{"formula": "SrCaMgP2", "case": "(110) film, ~8 Å thick, indexed on the ordered crystal's axes, outermost Ca replaced by Ba", "xc": "DFT-PBEsol", "ionisation energy [eV]": 2.5}
{"formula": "Mg2HgZnTe4", "sg": "P-4m2, No. 115", "case": "substitutional Ga on the Zn site, 1 of 4 replaced", "xc": "BLYP", "remark": "doubtful", "total spin moment m_s of the cell [μB]": 0.486, "highest spin moment of any atom [μB]": 0.118}
{"formula": "SrCa2MgAu4(10-10) surface", "sg": "R-3m, No. 166", "case": "4.3 Å thin film", "xc": "DFT-PBEsol", "density of electronic states g(E) within roughly 0.2 eV on either side of the Fermi level [states/eV per atom]": 0.518}
{"formula": "InBNP(010) surface", "sg": "Cm, No. 8", "case": "7.5 Å thin film", "xc": "r2SCAN+D3(BJ)", "E_vac − E_CBM [eV]": 3.9}
{"formula": "Bi3SbSe6(010) surface", "sg": "P21/m, No. 11", "case": "8.2 Å thin film", "xc": "DFT-PBEsol", "average nearest-neighbor distance [angstrom]": 2.681, "height difference between the highest and lowest nuclei in the film [angstrom]": 6.640, "min. internuclear distance [angstrom]": 2.611}
{"formula": "Sr2UCu2S5(010) surface", "sg": "C2/m, No. 12", "case": "7.8 Å thin film", "xc": "HSEsol", "ionisation energy [eV]": 4.5}
{"formula": "K2HgCl4", "sg": "C2/m, No. 12", "xc": "DFT-r2SCAN", "ΔE_f [eV/atom]": -1.6}
{"formula": "TiVZn4(110) surface", "sg": "P4/mmm, No. 123", "case": "5.8 Å thin film", "xc": "DFT-HSE06", "remark": "doubtful: the cells may be in different spin or electronic states, so their differences needn't come from the stated change", "vacuum work function [eV]": 4.1}
{"formula": "Sr4Au3Bi", "sg": "I4/mmm", "case": "Ag substituting for Au (site 1 of 2), 1 in 15", "xc": "DFT-PBEsol", "substitution energy E_sub [eV]": 0.8}
{"formula": "CuAl5", "case": "(110) film, film thickness ~9 Å, {111}-oriented with respect to the parent cubic axes, Mg in place of the outermost Al", "xc": "DFT (LDA)", "vacuum work function [eV]": 4.1}
{"formula": "ordered Hf0.125Ti0.875N", "sg": "C2/m, No. 12", "xc": "GFN1-xTB (tight binding)", "Hill shear modulus [GPa]": 108.1, "isotropic Young's modulus in the Voigt–Reuss–Hill (VRH) scheme [GPa]": 279.8, "isotropic Poisson ratio (VRH)": 0.294}
{"formula": "MgCu2Zn4", "sg": "R-3m, No. 166", "xc": "r2SCAN+rVV10", "density of electronic states g(E) within roughly 0.2 eV on either side of the Fermi level [states/eV per atom]": 0.177}
{"formula": "β-ZnP2", "sg": "P21/c", "xc": "HISS", "computed largest energy gap near the Fermi level [eV]": 1.789, "computed gap between the highest occupied and lowest unoccupied levels [eV]": 1.789, "expt.": "band gap 1.6 eV (black modification (type 2), single crystal, 2 K, from D exciton series, E perpendicular to c)"}
{"formula": "Hf2Ta2C3N", "sg": "Pmmm", "case": "neutral N-on-C antisite (next to 2 Hf and 4 Ta), 32-atom cell", "xc": "DFT-PBEsol", "density of electronic states g(E) within roughly 0.4 eV on either side of the Fermi level [states/eV per atom]": 0.263}
{"formula": "AcAuAsH", "sg": "P3m1", "case": "neutral Ac vacancy, 32-atom cell, from the pure elements", "xc": "optPBE-vdW", "remark": "doubtful: it includes the strain energy of another functional's geometry", "E_f [eV]": 5.1}
{"formula": "La2Cr2CSi2(100) surface", "sg": "I4/mmm, No. 139", "case": "7.9 Å thin film", "xc": "DFT-HSE06", "density of electronic states g(E) within roughly 0.2 eV on either side of the Fermi level [states/eV per atom]": 0.390, "spin polarisation of the electronic states near the Fermi level [%]": -31.69, "highest spin moment of any atom [μB]": 2.569}